First-principles data

When the (10-10) facet of CrGe (P6/mmm) (14.3 Å thick layer) is calculated with hybrid DFT (HSE06), the calculated Eg is 0.00 eV.
We ran DFT (r2SCAN) on Ca2LiNTe (C2/m) and found that its calculated Eg is 0.72 eV.
We ran MS-PBEl on the (0001) facet of In2Pd2Sc (P-3m1) (5.5 Å thick layer) and found that its calculated Eg is 0.00 eV.
When Tb2O2Te (I4/mmm) is calculated with hybrid DFT (HSE06) (remark: doubtful), the calculated Eg is 1.88 eV.
We ran hybrid DFT (HSE06) on the (010) facet of ordered Cd0.5Hg0.5Se (Cm) (8.7 Å thick layer) and found that its calculated Eg is 1.65 eV.
We ran hybrid DFT (HSE06) on a (100) film of Ni4Pt2Co3 (thickness ≈ 11 Å, indices referred to the ordered cell, Fe substituted for the outermost Ni) and found that its calculated Eg is 0.00 eV.
We ran DFT (LDA) on the (11-20) surface of LaYBi2 (R-3m) (9.1 Å film) and found that its calculated Eg is 0.00 eV.
We ran hybrid DFT (HSE06) on the (110) facet of Ir5Ti4Sc (P4/mmm) (8.3 Å thick layer) and found that its calculated Eg is 0.00 eV.